Computed values

At the r2SCAN molecular dynamics level, one impact of a neutral 25 eV He atom on reconstructed clean β-Si<sub>3</sub>N<sub>4</sub>(0001) (incident along the normal, on a line that passes 1.78 Å from N 0.8 Å below the top and 0.46 Å from Si 1.9 Å below the top, slab at 0 K, depths below the host's highest atom, negative above it) (remark: the pseudopotentials make the closest collision's repulsion too low; one trajectory, not a mean) shows a shortest projectile–atom distance in the 11.3 fs snapshot of 1.29 Å, a shortest projectile–atom distance in the 13.9 fs snapshot of 1.58 Å, a shortest projectile–atom distance in the 21 fs snapshot of 1.48 Å, a shortest projectile–atom distance in the 28.6 fs snapshot of 1.81 Å, a shortest projectile–atom distance in the 35.6 fs snapshot of 2.70 Å and a shortest projectile–atom distance in the 42.5 fs snapshot of 3.01 Å.
According to r2SCAN molecular dynamics, one impact of a neutral 5 eV H atom on bare Si0.5Ge0.5(100), with buckled dimers (p(2×2)) (incident along the normal, aimed at a point 0.1 Å from the highest Si atom, on a line that passes 0.10 Å from Si 0.9 Å below the top and 1.97 Å from Ge 3.1 Å below the top, slab at 0 K, depths below the host's highest atom, negative above it) (remark: one trajectory, not a mean) has a shortest projectile–atom distance in the 0.3 fs snapshot of 3.03 Å, a shortest projectile–atom distance in the 2.3 fs snapshot of 2.40 Å, a shortest projectile–atom distance in the 4.2 fs snapshot of 1.77 Å, a shortest projectile–atom distance in the 6 fs snapshot of 1.14 Å, a shortest projectile–atom distance in the 6.9 fs snapshot of 0.95 Å and a shortest projectile–atom distance in the 9.1 fs snapshot of 1.45 Å.